Formula	Space group	Method	Remark	Result
Si0.0625Ge0.9375/Ge0.875Sn0.125 on Ge(001)	-	HSE06+SOC	-	conduction band offset (Ge0.875Sn0.125 relative to Si0.0625Ge0.9375) -0.0833 eV; valence band offset (Si0.0625Ge0.9375 relative to Ge0.875Sn0.125) -0.294 eV; calculated energy gap of Si0.0625Ge0.9375 0.760 eV
tin(110) (I4_1/amd) on a Ru4Si3(001) (Pnma) substrate	-	r2SCAN+rVV10	-	work of separation (WoS) 2.37 J/m²; shortest interatomic distance across the interface 2.61 Å; contact potential difference -0.0288 eV
NbRh/hafnium oxide gate stack	-	DFT-r2SCAN	a learned potential made the glass; this method failed a lab check: effective work function on HfO₂	effective work function 3.90 eV
film of Pd5B2(100) (C2/c) on Bi2GeTe4(0001) (R-3m)	-	r2SCAN+rVV10 with HSE06 band edges	this method failed a lab check: a barrier's change between two metals on one substrate	Schottky barrier to the valence band 0.765 eV
magnesium oxide (100) (Fm-3m)/calcium hydride iodide (001) (P4/nmm)	-	r2SCAN+rVV10 with HSE06 band edges	-	valence band offset (MgO relative to CaHI) 0.0797 eV; conduction band offset (MgO relative to CaHI) 2.86 eV
copper(001)–corundum-structured alumina(01−12) interface	-	r2SCAN+rVV10	-	metal–substrate distance 2.03 Å
Ni8SiP2	Immm	DFT-r2SCAN	-	net spin moment 0.00 Bohr magnetons per atom
gadolinium scandate (001) (Pnma) on an AlInP2(100) (P-4m2) [zincblende (110)] substrate	-	r2SCAN+rVV10	-	work of separation (WoS) 2.10 J/m²; shortest interatomic distance across the interface 1.79 Å; dipole potential step across the interface -1.56 eV
lithium chloride (100) (Fm-3m) on a silicon(100) (Fd-3m) substrate	-	r2SCAN+rVV10	-	work of separation (WoS) 0.299 J/m²; shortest interatomic distance across the interface 2.32 Å; dipole potential step across the interface -1.14 eV
yttrium dihydride (111) (Fm-3m) on a cadmium telluride (111)B (F-43m) substrate, fit 2	-	r2SCAN+rVV10	this method failed a lab check: work of separation	work of separation (WoS) 1.12 J/m²
HgCdTe2(001) (P-4m2) [zincblende (100)] on a boron arsenide (100) (F-43m) substrate	-	r2SCAN+rVV10	-	work of separation (WoS) 1.29 J/m²; shortest interatomic distance across the interface 2.26 Å; dipole potential step across the interface -0.794 eV
Pm-3m LaPb3(100) on Fm-3m Cu(110), fit 4	-	r2SCAN+rVV10	-	work of separation (WoS) 2.43 J/m²; shortest interatomic distance across the interface 2.67 Å; contact potential difference -1.20 eV